Calculated properties

Compound & Case & Functional & Remark & Result \\
\hline
unsupported 6-cation-layer (001) slab cleaved from ferroelectric o-Hf0.5Zr0.5O2 (Pca21) & each surface loses 2 O per 26 Å² cell and gains 2 F per atom lost, polar direction c, Hf and Zr ordered in alternate layers, face polarities refer to the film as cut & one-shot HSE06 on r2SCAN+rVV10 orbitals and geometries & not checked against measurements; the film left that phase as it relaxed, and what it became depends on the search; rough, as the bare film leaves this phase & E(products) − E(reactants) per O replaced by 2 F when the clean slab reacts with HF and liberates H2O -2.441 eV \\
unsupported 6-cation-layer (001) slab cleaved from ferroelectric o-ZrO2 (Pca21) & polar along c, added NH2⁻/H⁺ ion pairs at 1 per 27 Å² cell, anion on the positive face and cation on the negative & HSE06 on r2SCAN+rVV10 geometries & not checked against measurements; rough, as the bare film leaves this phase & E_ads per charge pair put on the faces of the bare film by taking up NH3 (negative if favourable) -0.413 eV \\
slab model of the tetragonal HfO2 (001) surface (P42/nmc, free-standing, 2 cation layers) & 2 O removed from each face of the 25 Å² slab cell with 2 F added for each one, indexed using cell edges of 3.6, 3.6 and 5.2 Å & PBEsol on r2SCAN+rVV10 geometries & not checked against measurements; the film left that phase as it relaxed, and what it became depends on the search; the bare film was held to its symmetry & E(products) − E(reactants) per O replaced by 2 F when the clean slab reacts with HF and liberates H2O -2.082 eV \\